Within rev-vdW-DF2, an overlayer of CHC on Si-terminated NiSi₂(111) (in-plane cell area 1.15 nm²) (remark: not checked against measurements; the surface itself rearranges; lies above a mixture of thinner and denser layers in rev-vdW-DF2) is found to have an average formation energy per adsorbate with respect to CH₄ and H₂ gases, 2.6 adsorbates/nm² of 3.56 eV, an average formation energy per adsorbate with respect to CH₄ and H₂ gases, 3.5 adsorbates/nm² of 3.54 eV and an average formation energy per adsorbate with respect to CH₄ and H₂ gases, 9.5 adsorbates/nm² of 3.78 eV.
Within r2SCAN+rVV10//rev-vdW-DF2, Cp-covered Co/Si-terminated CoSi(100) (in-plane cell area 1.17 nm²) (remark: not checked against measurements; the slab's lower magnetic state isn't used) is found to have an average formation energy per adsorbate with respect to CH₄ and H₂ gases, 0.9 adsorbates/nm² of 5.42 eV, an average formation energy per adsorbate with respect to CH₄ and H₂ gases, 1.7 adsorbates/nm² of 5.45 eV, an average formation energy per adsorbate with respect to CH₄ and H₂ gases, 2.6 adsorbates/nm² of 5.57 eV, an average formation energy per adsorbate with respect to CH₄ and H₂ gases, 3.4 adsorbates/nm² of 5.75 eV, an average formation energy per adsorbate with respect to CH₄ and H₂ gases, 4.3 adsorbates/nm² of 6.10 eV and an average formation energy per adsorbate with respect to CH₄ and H₂ gases, 5.1 adsorbates/nm² of 6.63 eV.
an adlayer of SiH on Rh(211) (1.07 nm² cell) was studied in RPBE//rev-vdW-DF2 (remark: lies above a mixture of thinner and denser layers in rev-vdW-DF2), where its average formation energy per adsorbate with respect to SiH₄ and H₂ gases, 13.1 adsorbates/nm² equals -1.16 eV.
Within r2SCAN+rVV10//rev-vdW-DF2, an adlayer of CN on Co/Si-terminated CoSi2(110) (1.21 nm² cell) (remark: not checked against measurements) is found to have an average formation energy ΔE_form per adsorbed species at 0.8 adsorbates/nm², with gaseous CH₄, NH₃ and H₂ as references of 2.47 eV, an average formation energy ΔE_form per adsorbed species at 3.3 adsorbates/nm², with gaseous CH₄, NH₃ and H₂ as references of 2.57 eV, an average formation energy ΔE_form per adsorbed species at 4.9 adsorbates/nm², with gaseous CH₄, NH₃ and H₂ as references of 2.54 eV, an average formation energy ΔE_form per adsorbed species at 6.6 adsorbates/nm², with gaseous CH₄, NH₃ and H₂ as references of 2.65 eV, an average formation energy ΔE_form per adsorbed species at 8.2 adsorbates/nm², with gaseous CH₄, NH₃ and H₂ as references of 2.78 eV and an average formation energy ΔE_form per adsorbed species at 9.9 adsorbates/nm², with gaseous CH₄, NH₃ and H₂ as references of 2.96 eV.